Simulation summary

Crystal; Case; Theory; Transition-state Bader charge of the reacting Ti atom [e]; Transition-state Bader charge of the reacting C atom [e]; Transition-state Bader charge of the reacting H atom [e]
bare (100) face of TiN; reaction thiophene → C4H3S* + H* (by C-H scission, on the surface's metal atoms), 1.16 nm² periodic slab model; r2SCAN+rVV10; 1.85; -0.37; -0.26